First-principles data

| Compound | Space group | Case | Method | Remark | HSE06 electron injection barrier from silicon at the most stable face [eV] | Hole barrier height from Si (HSE06, most stable facet) [eV] | Lowest barrier to carrier injection from silicon with the HSE06 hybrid functional [eV] |
|---|---|---|---|---|---|---|---|
| YCuTe2 | P3m1 | (01-12) surface, against: Si | band alignment (HSE06, as a correction to r2SCAN+rVV10) | a learned potential puts a cut that couldn't be used 0.10 J/m² lower | 0.54 | -0.54 | -0.54 |
| GaSiO3(100) surface | C2/c, monoclinic | against: Si | band alignment (HSE06, as a correction to r2SCAN+rVV10) | - | 2.56 | 0.54 | 0.54 |